{"formula": "AsAuBGe30Ni25Pt5Rh", "sg": "Pm, No. 6", "xc": "DFT (r2SCAN)", "net spin moment [μ_B/atom]": 0.00}
{"formula": "BaTm2O4", "sg": "Cmcm", "xc": "DFT (r2SCAN)", "remark": "4f moments left out", "net spin moment [μ_B/atom]": 0.00}
{"formula": "BiFeO15Pb4Ti4", "sg": "Cmm2, No. 35", "xc": "r²SCAN+U", "net spin moment [μ_B/atom]": 0.00}
{"formula": "Ga15RhON15", "sg": "Cm", "xc": "DFT (r2SCAN)", "net spin moment [μ_B/atom]": 0.00}
{"formula": "HoNi6PbPt24", "sg": "Pm, No. 6", "xc": "DFT (r2SCAN)", "remark": "4f moments left out", "net spin moment [μ_B/atom]": 0.33}
{"formula": "Co16Si7Ta6", "sg": "Fm-3m, No. 225", "xc": "DFT (r2SCAN)", "remark": "the magnetic order is undecided", "net spin moment [μ_B/atom]": 0.00}
{"formula": "AlCo4Fe6Mn", "sg": "Pmma, No. 51", "xc": "DFT (r2SCAN)", "net spin moment [μ_B/atom]": 0.00}
{"formula": "Ac3AlN", "sg": "Pm-3m, No. 221", "xc": "DFT (r2SCAN)", "net spin moment [μ_B/atom]": 0.00}
{"formula": "Be16Bi2Mg7Te23", "sg": "P1, No. 1", "xc": "HSEsol", "net spin moment [μ_B/atom]": 0.00}
{"formula": "Hf2Sn", "sg": "P6_3/mmc, No. 194", "xc": "DFT (r2SCAN)", "net spin moment [μ_B/atom]": 0.00}
{"formula": "C3Ga2Hf5", "sg": "R-3m, No. 166", "xc": "DFT (r2SCAN)", "net spin moment [μ_B/atom]": 0.00}
{"formula": "F6InLiMg", "sg": "P321, No. 150", "xc": "DFT (r2SCAN)", "net spin moment [μ_B/atom]": 0.00}